Simulation summary

orthorhombic Te2SO7 (Pmn21), Sn on the Te site | r2SCAN+rVV10 with HSE06 band edges (remark: further charges may be stable) | zero phonon line (hole capture at charge -2) 2.83 eV | relaxation energy (hole capture at charge -2) 1.30 eV | mean phonon energy (hole capture at charge -2) 54 meV | lower bound on the Huang Rhys factor (hole capture at charge -2) 23.9 | classical barrier to nonradiative capture (hole capture at charge -2) 0.45 eV | emission peak if radiative (hole capture at charge -2) 1.53 eV
monoclinic MgSr2TeO6 (C2/m), Mg vacancy defect | r2SCAN with HSE06 band edges | zero phonon line (electron capture at charge -1) 3.28 eV | relaxation energy (electron capture at charge -1) 1.53 eV | mean phonon energy (electron capture at charge -1) 52 meV | lower bound on the Huang Rhys factor (electron capture at charge -1) 29.2 | classical barrier to nonradiative capture (electron capture at charge -1) 0.50 eV | emission peak if radiative (electron capture at charge -1) 1.75 eV
monoclinic Rb2SbB3O8 (P21/c), Rb vacancy defect, 4e (0.25, 0.1, 0.02) | r2SCAN with HSE06 band edges (remark: further charges may be stable) | zero phonon line (electron capture at charge 0) 3.96 eV | relaxation energy (electron capture at charge 0) 1.34 eV | mean phonon energy (electron capture at charge 0) 90 meV | classical barrier to nonradiative capture (electron capture at charge 0) 1.28 eV | emission peak if radiative (electron capture at charge 0) 2.62 eV | emission width at 300 K (electron capture at charge 0) 0.84 eV
β-Ga2O3 (C2/m), Cd on Ga's site, site 4i at 0.34 0 0.19 | DD-RSH-CAM | zero phonon line (electron capture at charge 0) 3.56 eV | relaxation energy (electron capture at charge 0) 1.37 eV | mean phonon energy (electron capture at charge 0) 52 meV | lower bound on the Huang Rhys factor (electron capture at charge 0) 26.6 | classical barrier to nonradiative capture (electron capture at charge 0) 0.88 eV | emission peak if radiative (electron capture at charge 0) 2.19 eV